Computed values

## Zr2AuAg (space group P4/mmm), (110) surface, 8.6 Å film
WC results
workfunction: 3.78 eV

## Mg2RhAu (space group P4/mmm), (110) surface, 6.9 Å film
HISS+SOC results
workfunction: 4.22 eV

## cubic AuPtCaSr (space group F-43m), (110) face, 10.2 Å thick
TM results
workfunction: 2.57 eV

## monoclinic WSb2S (space group C2/m), (010) face, 7.9 Å thick
HSE06 results
workfunction: 4.35 eV

## AlFe3V2, (101) slab, ~11 Å thick ({310} of the parent cubic lattice), outermost Fe replaced by Co
r²SCAN results
remark: doubtful
workfunction: 4.09 eV

## Mg6RhBi2 (space group P-62m), (10-10) surface, 21.1 Å film
r2SCAN+SOC results
workfunction: 3.65 eV

## Ni2Co, (001) slab, ~10 Å thick
HSE03 results
workfunction: 4.47 eV

## orthorhombic AuPt3 (space group Pmmm), (110) face, 11.4 Å thick
AM05 results
workfunction: 5.63 eV

## orthorhombic AuPd2Ca3 (space group Cmmm), (010) face, 22.2 Å thick
r2SCAN+SOC results
workfunction: 2.79 eV

## tetragonal GaAu5Ba2 (space group I4mm), (100) face, 13.0 Å thick
optB88-vdW results
remark: doubtful: the cells may differ in a second way, such as a distortion that only some of them made, so their differences needn't come from the stated change
workfunction: 4.10 eV

## tetragonal Ni3CoFe (space group I4mm), (100) face, 4.9 Å thick
GGA-PBEsol results
workfunction: 4.55 eV

## orthorhombic GaCuAu4 (space group Cmmm), (010) face, 5.4 Å thick
vdW-DF-C09 results
remark: doubtful: the k-mesh, or the interpolation on it, may be too coarse
workfunction: 4.75 eV

## monoclinic GaZnFe4 (space group C2/m), (110) face, 10.5 Å thick
HISS results
workfunction: 3.75 eV

## tetragonal Co5Rh4 (space group I4/mmm), (110) face, 10.8 Å thick
HSE06 results
remark: doubtful
workfunction: 4.54 eV

## Hf6GaBi2 (space group P-62m), (10-10) surface, 19.7 Å film
r²SCAN results
workfunction: 3.82 eV

## V3S2, 2D form
r²SCAN results
workfunction: 4.34 eV